DFT results

ωB97M-V//r2SCAN+rVV10 gives InMe3 adsorbed on hydroxylated hexagonal La2O3(0001), with 10.0 OH per nm² (coverage 0.83 per nm², intact) (remark: not checked against measurements; one of several forms of this termination; the surface is metastable, as it has a lower form; a bond of the surface opens) an electronic adsorption energy ΔE_ads, exothermic negative of -1.61 eV.
r2SCAN+rVV10 predicts that one Al atom on defect-free freestanding single-layer 1H-WSe2 (remark: this method missed its lab check) has a −ΔE_ads at the most stable site, relative to the free atom of 0.95 eV, a saddle-point energy for permeation relative to the free atom of 1.34 eV, a most favorable site energy measured from bulk aluminum of 2.78 eV and an E_f of the penetration transition state (μ_Al = bulk Al) of 5.07 eV.
DFT-r2SCAN gives an O atom (bonded to 3 In and 1 Zn; 3.00 Å from the defect) at interstitial H (charge -1; as a hydroxyl; nearest metals In at 2.5 Å, In at 2.5 Å, In at 2.8 Å, Zn at 2.8 Å and In at 3.0 Å) in a-InGaZnO4 obtained at a quenching rate of 270 K ps⁻¹ (remark: such values missed their lab check; a learned potential made the glass; metals trap two of the electrons, and in HSE06 such forms are almost never as stable as charge +1) an electric quadrupole coupling constant C_Q of the O-17 nucleus of 2.37 MHz and a quadrupolar asymmetry parameter η_Q of 0.79.
r2SCAN ΔSCF on r2SCAN+rVV10 geometries gives an O atom (bonded to Ru, and to N of the surface) of intact adsorbed RuO4 on Si3N4 (amorphous, 4.3 NH2 + 4.3 NH per nm²) (coverage 0.86 per nm²) (remark: not checked against measurements; one small patch, and a learned potential made the glass; the surface is metastable, as it has a lower form; a bond of the surface opens) an O 1s binding-energy shift excluding final-state relaxation, relative to O bound to Ru in gaseous RuO4 of -1.61 eV.
RPBE-D3//r2SCAN+rVV10 gives ZrCl4 adsorbed on F-terminated Si(100)-(2×1) with one F per dimer atom (coverage 0.85 per nm², reacted: split into ZrFCl3 (with F from the surface, on F) and Cl (on Si), 1 Zr-Cl bond opened) (remark: not checked against measurements; other products may be lower) a ΔE_ads, reactive, from the gas phase (exothermic < 0) of -0.58 eV.
r2SCAN+rVV10 gives a gain peak (mostly the O-H stretch of hydrogen-bonded OH bonded to Hf and Si) in the infrared difference spectrum (after less before, reacting groups only, field normal to the surface, 20 cm-1 line width) of the step O-H* + HfCl4 → O-HfCl3* + HCl on amorphous SiO2 surface carrying 4.1 × 10¹⁴ OH/cm² (1.5 nm² cell) (remark: such values missed their lab check in r2SCAN+rVV10; one small patch, and a learned potential made the glass; the product may have lower forms) a band position (harmonic approximation) of 3463 1/cm.
ωB97X-D3(BJ) predicts that gaseous InMe(OSiH3) (name: methyl(siloxo)indium) has a stockholder (Hirshfeld) charge on In of 0.52 e, a Hirshfeld charge of the methyl ligand of -0.11 e, a Hirshfeld charge on the siloxo ligand of -0.40 e, a spin population (Hirshfeld) of the indium atom of 0.64, a Hirshfeld spin population on the methyl ligand of 0.27 and a Hirshfeld spin population on the siloxo ligand of 0.09.
harmonic transition-state theory on rev-vdW-DF2 predicts that the splitting of adsorbed TiCl3 into adsorbed TiCl2 and one chlorine adatom on the silicon-terminated (210) face of TiSi (axis lengths b < c < a) (remark: this method missed its lab check on barriers) has a base-10 logarithm of the forward reaction rate constant in s⁻¹ at 200 °C of 6.0, a base-10 logarithm of the forward reaction rate constant in s⁻¹ at 300 °C of 7.2, a base-10 logarithm of the forward reaction rate constant in s⁻¹ at 400 °C of 8.0 and a log10 k_b (s⁻¹ per site, unit coverages) at 300 °C of 10.5.
ωB97M-V//ωB97X-D3(BJ) gives the gas-phase dissociation CF3OCF=CF2⁻ → CF2CFO + CF3⁻ (parent molecule: perfluoro(methyl vinyl ether)) (remark: not checked against measurements) a fragmentation energy at 0 K of 0.88 eV.
CCSD(T)//ωB97X-D3(BJ) predicts that dissociative electron capture by gaseous TaO(OH)3 to give Ta(OH)3 + O⁻ (remark: not checked against measurements) has a thermodynamic energy threshold E_thr at 0 K of 6.65 eV.
rev-vdW-DF2 predicts that acac adsorbed on Ni/Si-terminated NiSi(111) (acac: acetylacetonate) (remark: this method missed its lab check) has an E_f [CH4(g)/H2O(g)/H2(g) reference] of 3.07 eV.
CCSD(T)//ωB97X-D3(BJ) predicts that the reaction SnCl3I(g) + e⁻ → SnCl2I⁻(g) + Cl(g) (remark: not checked against measurements) has a thermodynamic energy threshold E_thr at 0 K of -0.52 eV.
DFT-r2SCAN gives vacancy-mediated Cu diffusion in hafnium monocarbide in Fm-3m (on C's site, paired with a vacancy of C) (remark: this method missed its lab check) an E_a for diffusion at constant c_v of 3.37 eV.
rev-vdW-DF2 + harmonic transition-state theory gives out-diffusion of hydrogen at the C54-TiSi2(111) surface with Si termination (axes a < b < c, 1.5 H atoms/nm², from its most stable site up to 2.15 Å deep to that on the surface, no tunneling) (remark: not checked against measurements; the clean surface is partly reconstructed; almost no barrier, so only a formal rate) a common logarithm of the first-order rate constant (s⁻¹) at 200 °C of 13.0, a common logarithm of the first-order rate constant (s⁻¹) at 300 °C of 13.0 and a common logarithm of the first-order rate constant (s⁻¹) at 400 °C of 13.1.
PBE0-D3(BJ)//ωB97X-D3(BJ) predicts that gaseous SiMe3(OAc) (name: (acetato)trimethylsilane) (remark: not checked against measurements) has an ionization energy without geometry relaxation of 9.78 eV and an AIE of 8.82 eV.
ωB97M-V/SMD//B3LYP-D4 predicts that the B-O scission intermediate (B2O3 model cluster: B(OH)2-OB(OH)2, etching species: OH⁻, solvent: water) (3 further explicit waters, etchant at 1 mol/L, associative path; at this point: adduct) has a B-O WBO (bond to leaving group) of 0.68, an IAO net charge q(B) of the central atom of 0.89 e and a q_IAO(leaving O) of -0.77 e.
PW6B95-D3(BJ)//ωB97X-D3(BJ) predicts that the gas-phase reaction Si(CH3)3(N(CH3)2) + SiCl(OSiH3)3 → SiCl(CH3)3 + Si(OSiH3)3(N(CH3)2) (second reactant: a molecular model of a chloride; surface modeled: silica) (remark: not checked against measurements) has a H(products) − H(reactants) at 298 K of -31.8 kJ mol⁻¹.
r2SCAN+rVV10//rev-vdW-DF2 gives the reaction MoCp2Cl* + Al(CH3)3Cl* → Mo(CH3)Cp2Cl* + Al(CH3)2Cl* on Mo(110) (remark: this method puts whole depositions too far uphill; a pose with a barely broken bond is lower) a ΔE_rxn (species adsorbed separately) of -1.08 eV.
optB88-vdW on rev-vdW-DF2 geometries gives an ordered monolayer of the sulfonic acid C18H38O3S (R-SO3H → RSO3* + H*, R = octadecyl, H* on a surface anion) on bare α-Al2O3(0001) (remark: not checked against measurements; a small difference, which magnifies errors) a reaction energy ΔE_r per molecule inserted into the monolayer (from 2.56 to 3.41 molecules/nm², negative if downhill) of -5.5 eV and a reaction energy ΔE_r per molecule inserted into the monolayer (from 3.41 to 5.11 molecules/nm², negative if downhill) of -3.3 eV.
CCSD(T)//PBE0-D3(BJ) predicts that the gas-phase reaction SbF2 → SbF + F has a ΔH_diss(298 K) of the bond of 431.2 kJ mol⁻¹.
RPBE at r2SCAN's lattice predicts that a vacancy of O next to interstitial H in monoclinic HfO2 in P21/c (charge +1, at a 3-fold site of O, C1 symmetry, local vibrational mode: the highest of 2) (remark: the H fills the vacancy) has a harmonic wavenumber ν̃ of 1371 1/cm.
DFT-PBEsol predicts that O-deficient, B-doped monoclinic HfO2 (P21/c), 12.5% of cation sites holding B and 3.12% of O sites empty for charge neutrality (stress-free, one quasi-random Hf28B4O62 cell) (remark: not checked against measurements) has an ε_∞ (mean) of 4.62.
TASK gives an O vacancy with added N near the interface of orthorhombic Hf0.5Zr0.5O2(100) on amorphous SiO2 (0.3 Å into the orthorhombic Hf0.5Zr0.5O2 from interface 1) (remark: one site in one model; a metastable level in HSE06; includes a wider rearrangement of the stack; the same calculation in HSE06 missed its lab check) a trap level E_t(+3/+2) referenced to E_V of orthorhombic Hf0.5Zr0.5O2 of 2.21 eV, a trap level E_t(+2/+1) referenced to E_V of orthorhombic Hf0.5Zr0.5O2 of 1.50 eV and a trap level E_t(+1/0) referenced to E_V of orthorhombic Hf0.5Zr0.5O2 of 1.01 eV.
scalar-relativistic CCSD(T) gives the isolated neutral Fe–Rh diatomic system (lowest electronic state found, relative to the separate atoms) (remark: not checked against measurements) an interaction potential at an internuclear distance of 1.3 Å of 21.69 eV, an interaction potential at an internuclear distance of 1.4 Å of 12.58 eV and an interaction potential at an internuclear distance of 1.6 Å of 3.059 eV.
DFT-r2SCAN predicts that Sc/Ta co-substituted Pca2₁ HfO2 (Sc on 3.12% of cation sites, Ta on 3.12% of cation sites) (stress-free, one quasi-random Hf30ScTaO64 cell, uniform polarization reversal through the tetragonal structure) (remark: not checked against measurements) has a ferroelectric switching barrier of 90.9 meV per formula unit, an energy offset of the reversed-polarization state from the starting state, without dopant migration of -0.3 meV per formula unit and a spontaneous polarisation along c, taken as half the switched charge of 52.1 μC/cm².
CCSD(T)//ωB97X-D3(BJ) gives dissociative electron capture by gaseous CHCl3 to give CHCl2 + Cl⁻ (remark: not checked against measurements) a thermodynamic energy threshold E_thr at 0 K of -0.39 eV.
r2SCAN-D4//ωB97X-D3(BJ) gives the process WClBr4(g) + e⁻ → WBr4(g) + Cl⁺(g) + 2e⁻ (remark: not checked against measurements) a thermodynamic energy threshold E_thr at 0 K of 15.84 eV.
DFT-PBEsol predicts that Gd on Si's site in 3C-SiC in F-43m (charge -1) (remark: from a small supercell, whose images affect the defect strongly) has an on-site IFC of Gd (isotropic) of 22.4 eV/Å².
r2SCAN-D4//ωB97X-D3(BJ) predicts that the gas-phase dissociative ionization e⁻ + Ge(OH)(hfac) → Ge(OH) + hfac⁺ (rearranged) + 2 e⁻ (hfac: hexafluoroacetylacetonato) (remark: not checked against measurements) has a thermodynamic energy threshold E_thr at 0 K of 14.28 eV.
ωB97M-V/SMD//B3LYP-D4 predicts that the aqueous cleavage of the Si-Si bond of SiH2(OH)-SiH3 (a cluster model of silicon) by OH⁻ (3 further explicit waters, etchant at 1 mol/L, associative path) (remark: this method missed its lab check) has a reactant-complex free energy at 25 °C, referenced to the free reactants of -9.9 kJ mol⁻¹, a ΔG_TS1 relative to the sum of the isolated reactants (Si–O bond making, T = 25 °C) of 40.1 kJ mol⁻¹, a G(first intermediate, adduct) − G(separated reactants) at 25 °C of 11.6 kJ mol⁻¹, a relative Gibbs energy of TS2 (Si-Si cleavage, 25 °C, separated reactants = 0) of 16.9 kJ mol⁻¹, a ΔG of the second intermediate vs. separated reactants (bond broken, new group bound to the center, 25 °C) of -14.7 kJ mol⁻¹ and a TS3 free energy referenced to the free reactants (H transfer, 25 °C) of -12.1 kJ mol⁻¹.
DD-PBE0 on HSE06 geometries gives the Fe–vacancy complex (Fe_Ga–V_Ga) in gallium(III) nitride (charge -3, spin 5/2, about C1 symmetry) a total iron spin population of 4.00 electrons, a total gallium spin population of 0.12 electrons and a total nitrogen spin population of 0.88 electrons.
transition-state theory on r2SCAN+rVV10 predicts that H2 adsorbed on AlN(0001), with NH2 on three in four of the top Al atoms and NH3 on the rest, carrying the product of Mo(CO)6 → Mo(CO)5* + CO (1.00 nm² cell, gas at 10 Pa) (remark: not checked against measurements; the polar slab has an unscreened field) has a log10(θ) at adsorption-desorption equilibrium for the intact molecule, 250 °C, reactions ignored of -6.8.